{"compound": "In2O12P3Y", "space_group": "Imma, no. 74", "system": "(100) surface plane", "method": "r2SCAN", "surface energy σ [J/m2]": 0.66}
{"compound": "VO[BO2F(OH)]", "space_group": "P-1", "system": "(011) surface", "method": "r2SCAN+U+rVV10", "surface energy σ [J/m2]": 0.28}
{"compound": "HfNi5", "space_group": "F-43m", "system": "(311) surface", "method": "r2SCAN", "surface energy σ [J/m2]": 2.45}
{"compound": "IrRuY2", "space_group": "P4/mmm, no. 123", "system": "(210) surface plane", "method": "r2SCAN", "surface energy σ [J/m2]": 1.86}
{"compound": "InIr3S3Te2", "space_group": "P2_12_12_1, no. 19", "system": "(011) surface plane", "method": "r2SCAN+rVV10", "surface energy σ [J/m2]": 1.15}
{"compound": "ordered LiBa0.5Sr0.5Sb", "space_group": "P-3m1, no. 164", "system": "(01-13) surface plane", "method": "r2SCAN", "surface energy σ [J/m2]": 0.64}
{"compound": "Mg4O16S3Se", "space_group": "P-4m2, no. 115", "system": "(310) surface plane", "method": "r2SCAN", "surface energy σ [J/m2]": 0.47}
{"compound": "Ir8Li3Si8Ta5Ti3", "space_group": "Pmm2, no. 25", "system": "(101) surface plane", "method": "r2SCAN", "remark": "may be polar", "surface energy σ [J/m2]": 2.09}
{"compound": "La4O12Ti3", "space_group": "R-3, no. 148", "system": "(11-23) surface plane", "method": "r2SCAN", "surface energy σ [J/m2]": 1.19}
{"compound": "Cs6Ga12Ge13Sb5Si4", "space_group": "F-43m, no. 216", "system": "(211) surface plane", "method": "r2SCAN+rVV10", "surface energy σ [J/m2]": 0.68}
{"compound": "Ir3Sn7", "space_group": "Im-3m, no. 229", "system": "(110) surface plane", "method": "LDA", "surface energy σ [J/m2]": 1.05}
{"compound": "SnSi2N4", "space_group": "R-3", "system": "(11-20) surface", "method": "r2SCAN", "surface energy σ [J/m2]": 1.83}
{"compound": "CF5NS2", "space_group": "P-1, no. 2", "system": "(1-11) surface plane", "method": "r2SCAN+rVV10", "surface energy σ [J/m2]": 0.10}
{"compound": "Mn3Rh4Pd2Ga2Ge", "space_group": "P21/m", "system": "(001) surface", "method": "r2SCAN", "surface energy σ [J/m2]": 1.10}
{"compound": "Cu3P", "space_group": "I-43d, no. 220", "system": "(310) surface plane", "method": "r2SCAN", "surface energy σ [J/m2]": 1.14}
{"compound": "Ba6Cu4Sc3InO10Se4", "space_group": "Amm2", "system": "(110) surface", "method": "r2SCAN", "surface energy σ [J/m2]": 0.84}